hexagonal Al4SiC4 (+1.5% uniaxial strain along [11-20]) was studied in DFT (LDA), where its E_strain equals 2.516 meV per atom and its axial stress under uniaxial loading (tensile positive) equals 4.919 GPa.

Within DFT-HSE06, trigonal ZrHfNbN3 (#156) (-2.25% biaxial strain in the (0001) plane, other dimensions held) (remark: without LO-TO splitting) is found to have a top zone-centre optical mode of 593 cm-1.